- HfFe2Ge (Fm-3m): r2SCAN volume 13.1 Å³/atom
- monoclinic TaCl₃Br (C2/m): HSE06+D3 volume 27.2 Å³/atom
- orthorhombic Nb₃V₅Pd (Imm2): MACE-MPA-0 (machine-learned potential) volume 15.2 Å³/atom
- monoclinic InGa₃As₃P (Cm): PBEsol volume 23.4 Å³/atom